Calculated properties

phonons alone in PBEsol, at 300 K run on KSrCu2P2 [P-3m1] finished: electron mean free path at room temperature = 19.0 nm
phonons alone in PBEsol, at 300 K run on TcRh5 [#187] finished: electron mean free path at room temperature = 4.9 nm